DFT results

protonolysis reaction HfCl₄(g) + H₂O₂(g) → Hf(OOH)Cl₃(g) + HCl(g) by ωB97X-D3(BJ) → r(Hf–O) for the bond formed in the first product 2.00 Å, Hf-O Mayer BO (bond formed, product 1) 1.27, Hirshfeld atomic charge of hafnium in product 1 0.67 e, r_H–Cl (new bond in product 2) 1.28 Å, MBO of the newly formed H–Cl bond in product 2 0.99
gas-phase reaction Hf(CH3)2Cp2 + Si(OH)(OSiH3)3 → Hf(OSi(OSiH3)3)(CH3)2Cp + CpH, second reactant: a molecular model of a lone silanol; surface modeled: silica by ωB97X-D3(BJ) → r(Hf–O) for the bond formed in the first product 1.96 Å, Hf-O Mayer BO (bond formed, product 1) 0.89, Hirshfeld atomic charge of hafnium in product 1 0.69 e, r_H–C (new bond in product 2) 1.11 Å, MBO of the newly formed H–C bond in product 2 0.92
gas-phase reaction HfCpCl3 + Si(OOH)(OSiH3)3 → Hf(OOSi(OSiH3)3)Cl3 + CpH, second reactant: a molecular model of a hydroperoxide; surface modeled: silica by ωB97X-D3(BJ) (remark: the new group bends back onto the metal, which a surface may not allow) → r(Hf–O) for the bond formed in the first product 2.04 Å, Hf-O Mayer BO (bond formed, product 1) 0.79, Hirshfeld atomic charge of hafnium in product 1 0.63 e
the second transition state in the aqueous cleavage of the Hf-O bond of Hf(OH)3-OSi(OH)3 (a cluster model of a silicate of Hf) by F⁻, 3 further explicit waters, etchant at 1 mol/L, a path on which the metal first binds the new group; at this point: 2 H transfers by B3LYP-D4/C-PCM → d(Hf–O) for the bond to the leaving group 2.260 Å, abs(ν_imag) 906 cm-1
gaseous Hf(OEt)2⁻, doublet, anion of: diethoxohafnium by ωB97X-D3(BJ) → central atom–ligand distance d(Hf–O) 1.982 Å, O-Hf-O bond angle 176 degrees
gas-phase reaction HfI4 + SiF(OH)(OSiH3)2 → Hf(OSiF(OSiH3)2)I3 + HI, second reactant: a molecular model of a silanol beside a fluoride; surface modeled: silica by ωB97X-D3(BJ) → r(Hf–O) for the bond formed in the first product 1.90 Å, Hf-O Mayer BO (bond formed, product 1) 1.10, Hirshfeld atomic charge of hafnium in product 1 0.54 e, r_H–I (new bond in product 2) 1.61 Å, MBO of the newly formed H–I bond in product 2 0.99
TS3 (aqueous Hf–O cleavage by HF₂⁻, Hf(OH)₃-OHf(OH)₃ cluster model of HfO₂), 3 further explicit waters, etchant at 1 mol/L, a path on which the metal first binds the new group; at this point: Hf-F forms by B3LYP-D4/C-PCM → d(Hf–O) for the bond to the leaving group 2.171 Å, abs(ν_imag) 87 cm-1, r(Hf–F, forming) 2.919 Å, ∠(incoming group···central atom–leaving group) 60 degrees
intermediate in the aqueous cleavage of the Hf-O bond of Hf(OH)3-OAl(OH)2(H2O) (a cluster model of doped or mixed HfO2) by HF, 3 further explicit waters, etchant at 1 mol/L, a path on which the metal first binds the new group; at this point: with the bond whole and a new group other than water on the metal by B3LYP-D4/C-PCM → d(Hf–O) for the bond to the leaving group 2.215 Å, new-bond length d(Hf–F) 1.989 Å, angle between the newly formed bond and the leaving-group bond 90 degrees
gas-phase reaction Hf(MeCp)2(CH3)2 + B(OH)(OSiH3)2 → Hf(OB(OSiH3)2)(MeCp)(CH3)2 + MeCpH, second reactant: a molecular model of boron's hydroxyl; surface modeled: silica; MeCpH: 1-methylcyclopentadiene by ωB97X-D3(BJ) → r(Hf–O) for the bond formed in the first product 1.96 Å, Hf-O Mayer BO (bond formed, product 1) 0.90, Hirshfeld atomic charge of hafnium in product 1 0.68 e, r_H–C (new bond in product 2) 1.11 Å, MBO of the newly formed H–C bond in product 2 0.92
gas-phase reaction HfCp2Cl2 + Si(OH)(NH2)3 → Hf(OSi(NH2)3)Cp2Cl + HCl, second reactant: a molecular model of a silanol on nitride; surface modeled: silicon nitride by ωB97X-D3(BJ) → r(Hf–O) for the bond formed in the first product 1.95 Å, Hf-O Mayer BO (bond formed, product 1) 1.01, Hirshfeld atomic charge of hafnium in product 1 0.59 e, r_H–Cl (new bond in product 2) 1.28 Å, MBO of the newly formed H–Cl bond in product 2 0.99
intermediate in the aqueous cleavage of the Hf-O bond of Hf(OH)3-OZr(OH)3 (a cluster model of doped or mixed HfO2) by HCl, 3 further explicit waters, etchant at 1 mol/L, its parts already together, a path on which the metal first binds the new group; at this point: with the bond whole and a new group other than water on the metal by B3LYP-D4/C-PCM → d(Hf–O) for the bond to the leaving group 2.193 Å, new-bond length d(Hf–Cl) 2.578 Å, angle between the newly formed bond and the leaving-group bond 86 degrees
transition state of the gas-phase reaction Hf(CH3O)3Cp + SiH(NH2)3 → HfH(CH3O)2Cp + Si(NH2)3(OCH3), singlet path; second reactant: a molecular model of a hydride on nitride; surface modeled: silicon nitride by ωB97X-D3(BJ) (remark: another of the model's groups binds in the highest saddle, which may lie too low) → length of the breaking Hf–O bond 2.28 Å, Mayer bond order (MBO) of the Hf–O bond being broken 0.37, length of the breaking Si–H bond 1.62 Å, Mayer bond order (MBO) of the Si–H bond being broken 0.63, length of the developing hafnium–hydrogen bond 2.10 Å, Mayer bond index for the forming Hf-H bond 0.31